[optB88-vdW//rev-vdW-DF2] reaction Ir(MeCp)(chd)* + O* → Ir(cyclo[C(CH2)CHCHCHCH])(chd)* + OH* on Ir(100), chd: 1,3-cyclohexadiene (remark: the same calculation in rev-vdW-DF2 missed its lab check; an adsorbate's ring lies on the surface, and has nearly left its metal): reaction barrier referenced to the separately adsorbed reactants = 1.01 eV
[PBEsol at r²SCAN's lattice] alpha-SnO [P4/nmm], Na substitutional on Sn complexed with a H interstitial, charge 0, C1 symmetry, local vibrational mode: the 3rd highest of 3, a bend or wag of H across its bond to O: harmonic vibrational wavenumber = 761 cm⁻¹
[PW6B95-D3(BJ)//ωB97X-D3(BJ)] product adduct in the gas-phase ligand-exchange reaction of NbF₅ with Ga(CH₃)₃ to give Nb(CH₃)F₄ and Ga(CH₃)₂F, singlet (remark: not checked against measurements): enthalpy at 298 K with respect to the infinitely separated reactants = -91.9 kJ/mol
[rev-vdW-DF2] Co(acac)2 adsorbed on Co/Si-terminated CoSi(100) precovered with 2.6 N(CH3)2 per nm², 1.56 nm² cell, acac: acetylacetonate: net QTAIM charge on the adsorbate = -0.94 e, adsorption-induced work function change = -0.23 eV, top harmonic vibrational frequency of the adsorbed species = 3101 cm⁻¹